Formula & Symmetry & Case & Method & Result & experimental value \\
\hline
zinc blende CdTe(110) surface & F-43m, cubic & 7.0 Å thin film & LAK & electron affinity χ 3.66 eV & CdTe (zinc blende, F-43m): electron affinity 4.28 eV (300 K) \\
NiSi & - & (001) slab, approx. thickness 11 Å, Co instead of the outermost Ni & DFT-PBE & DOS near E_F (about ±0.2 eV) 0.388 states/eV per atom & - \\
SnSiO4 & P-421m & (100) surface, 9.1 Å film & DFT (LDA) & calculated VBM–CBM gap 1.62 eV & - \\
L12 MnNi3 & Pm-3m & neutral C interstitial, 32-atom cell & DFT-PBE & DOS near E_F (about ±0.4 eV) 0.875 states/eV per atom; spin polarization near the Fermi level 7.17 %; M_tot per cell 37.48 μ_B; highest spin moment of any atom 3.238 μ_B & - \\